DFT results

| compound | symmetry | method | remark | Hf2SSe2Te–Ti2SSe2Te mixing energy (Pm endmembers as reference) [meV per atom] |
|---|---|---|---|---|
| HfTiSSe2Te | Pm | PET-MAD-S 1.6 (machine-learned potential) | doubtful: it includes the strain energy of another functional's geometry | 4.944 |